First-principles data

Crystal & System & Theory & Remark & Thermochemical reaction threshold ΔE(0 K) [eV] \\
\hline
gas-phase dissociative electron attachment e⁻ + ZnHMe → ZnMe⁻ + H & - & PBE0-D3(BJ)//ωB97X-D3(BJ) & not checked against measurements & 2.48 \\
gas-phase dissociative ionization e⁻ + NEtMe2 → (CH3)2NCHCH3 + H⁺ + 2 e⁻ & parent molecule: ethyldimethylamine & CCSD(T)//ωB97X-D3(BJ) & - & 17.50 \\
the gas-phase dissociative ionization e⁻ + SiH2(vinyl) → SiH2 + C2H3⁺ + 2 e⁻ & - & ωB97M-V//ωB97X-D3(BJ) & not checked against measurements & 11.54 \\
dissociative electron capture by gaseous C2F5CN to form the C2F5⁻ anion and neutral CN & parent molecule: pentafluoropropionitrile & PBE0-D3(BJ)//ωB97X-D3(BJ) & not checked against measurements & 3.12 \\
Cl⁺ fragment ion production via e⁻ + InClI → InI + Cl⁺ + 2e⁻ in the gas phase & - & B2GP-PLYP-D3(BJ)//ωB97X-D3(BJ) & not checked against measurements & 14.81 \\
TaCl3Br + Cl⁻ channel of DEA to gaseous TaCl4Br & - & PBE0-D3(BJ)//ωB97X-D3(BJ) & not checked against measurements & 0.09 \\
the gas-phase ion-pair formation e⁻ + GaH2 → GaH⁺ + H⁻ + e⁻ & - & CCSD(T)//ωB97X-D3(BJ) & not checked against measurements & 9.41 \\
the gas-phase ion-pair formation e⁻ + MoCp2(OMe) → MoCp2⁺ + OCH3⁻ + e⁻ & - & ωB97M-V//ωB97X-D3(BJ) & not checked against measurements & 7.04 \\
dissociative electron capture by gaseous RuCl2(CO)3 to form the RuCl2(CO)2⁻ anion and neutral CO & - & ωB97M-V//ωB97X-D3(BJ) & not checked against measurements & -2.01 \\
the gas-phase dissociative electron attachment e⁻ + GeHI2 → GeHI⁻ + I & - & ωB97M-V//ωB97X-D3(BJ) & not checked against measurements & -0.22 \\
HfF + O⁻ channel of DEA to gaseous HfOF & - & PBE0-D3(BJ)//ωB97X-D3(BJ) & not checked against measurements & 5.93 \\
the gas-phase ion-pair formation e⁻ + Ge(CH2SiMe3)Cl3 → GeCl3⁻ + CH2SiMe3⁺ (rearranged) + e⁻ & - & PBE0-D3(BJ)//ωB97X-D3(BJ) & not checked against measurements & 5.98 \\
the gas-phase ion-pair formation e⁻ + TiCl(OMe)3 → Ti(OMe)3⁺ + Cl⁻ + e⁻ & - & ωB97M-V//ωB97X-D3(BJ) & not checked against measurements & 7.34 \\
polar dissociation of an isolated Fe(CO)3(PH3) molecule to Fe(CO)3⁻ and PH3⁺ by electron impact & - & ωB97M-V//ωB97X-D3(BJ) & not checked against measurements; a ground state's spin is unsure & 9.64 \\
reaction GeCl2(NH2)2(g) + e⁻ → GeCl(NH2)2⁺(g) + Cl(g) + 2e⁻ & - & ωB97M-V//ωB97X-D3(BJ) & not checked against measurements & 10.93 \\
dissociative electron capture by gaseous ScOCl to give ScCl⁻ and atomic oxygen & - & CCSD(T)//ωB97X-D3(BJ) & not checked against measurements & 5.95 \\